{"formula": "Zn6In5GaAs6Te6(010) surface", "sg": "Pmm2, #25", "xc": "r2SCAN+rVV10", "surface energy [J/m2]": 0.43}
{"formula": "CoPdPt2(0001) surface", "sg": "R-3m, #166", "xc": "r²SCAN", "surface energy [J/m2]": 1.34}
{"formula": "Pt8Pb", "sg": "I4/mmm", "case": "(301) surface", "xc": "r²SCAN", "surface energy [J/m2]": 1.32}
{"formula": "Y12AuNb3O28(10-1) surface", "sg": "P2, #3", "xc": "r²SCAN", "remark": "may be polar", "surface energy [J/m2]": 1.00}
{"formula": "BaMgGa(001) surface", "sg": "P4/nmm, #129", "xc": "r²SCAN", "surface energy [J/m2]": 0.26}
{"formula": "uranyl sulfate(001) surface", "sg": "C2/m, #12", "xc": "r2SCAN+rVV10", "surface energy [J/m2]": 0.07}
{"formula": "Cu2Ge3O8(111) surface", "sg": "C2/m, #12", "xc": "r2SCAN+U+rVV10", "surface energy [J/m2]": 1.05}
{"formula": "Cs12Ag5BiCuV5Te24(021) surface", "sg": "P1, #1", "xc": "r2SCAN+rVV10", "surface energy [J/m2]": 0.23}
{"formula": "SnSb3S3Br5(101) surface", "sg": "P1, #1", "xc": "r2SCAN+rVV10", "surface energy [J/m2]": 0.20}
{"formula": "Hf3C(10-14) surface", "sg": "R-3m, #166", "xc": "r²SCAN", "surface energy [J/m2]": 1.92}
{"formula": "Ta3Be2Si(331) surface", "sg": "Fd-3m, #227", "xc": "r²SCAN", "surface energy [J/m2]": 2.57}
{"formula": "Mg16Sb8N23F(010) surface", "sg": "P1, #1", "xc": "r²SCAN", "remark": "may be polar", "surface energy [J/m2]": 1.69}
{"formula": "Ga3Al4SbAs6", "sg": "R3", "case": "(01-12) surface", "xc": "r²SCAN", "surface energy [J/m2]": 0.86}
{"formula": "TaTeI3(130) surface", "sg": "C2/c, #15", "xc": "r²SCAN", "surface energy [J/m2]": 0.04}
{"formula": "Cd2GeTe4(111) surface", "sg": "P-42m, #111", "xc": "r2SCAN+rVV10", "surface energy [J/m2]": 0.45}
{"formula": "Rb4Sc15S21(001) surface", "sg": "Cm, #8", "xc": "r²SCAN", "surface energy [J/m2]": 0.19}